DFT results

When a H interstitial defect (H_i) in tetragonal ordered Mg0.5Zn0.5SnAs2 in I-4, no. 82 is calculated with r²SCAN+rVV10, against HSE06's band edges, the defect's deepest level, from the nearer band edge is 0.08 eV, the defect's donor level, below the conduction-band bottom is 0.08 eV, the defect's acceptor level, above the valence-band top is 0.90 eV and the formation energy of interstitial H⁺ at the valence-band top is 0.94 eV.

When Cu on the Ga site (CuGa) in tetragonal ordered Ga0.75Al0.25P in I-42m, no. 121 is calculated with r²SCAN, against HSE06's band edges, the defect's deepest level, from the nearer band edge is 1.07 eV.

We ran r²SCAN+rVV10, against HSE06's band edges on a Cu interstitial defect (Cu_i) in monoclinic BaBi2O4 in C2/m, no. 12 and found that its defect's deepest level, from the nearer band edge is 1.22 eV, its defect's donor level, below the conduction-band bottom is 0.55 eV and its defect's acceptor level, above the valence-band top is 3.17 eV.

When a H interstitial defect (H_i) in tetragonal MgBeSn2As4 in I-4, no. 82 is calculated with r²SCAN+rVV10, against HSE06's band edges, the defect's deepest level, from the nearer band edge is 0.35 eV, the defect's donor level, below the conduction-band bottom is 0.35 eV, the defect's acceptor level, above the valence-band top is 0.91 eV and the formation energy of interstitial H⁺ at the valence-band top is 1.04 eV.